DFT results

low-density amorphous InGaZnO$_4$ (5.53 g/cm³), Ga atom (neighbours O at 1.83, 1.83 and 1.86 Å; H at 1.67 Å; nearest metal In at 3.02 Å; 1.67 Å from the defect) at an O vacancy holding one H (charge +1; as H on metal; the missing O was bonded to 2 In, 1 Ga and 1 Zn; nearest metals Ga at 1.7 Å, Zn at 2.0 Å, In at 2.6 Å, In at 2.9 Å and Ga at 3.2 Å) by LAK ΔSCF on r2SCAN geometries (remark: not checked against measurements; a learned potential made the glass; without the cell's charged background, about 0.2 eV higher per unit of positive charge) => Ga 2p chemical shift in binding energy, referenced to the average of all Ga sites in the defect-free film 0.61 eV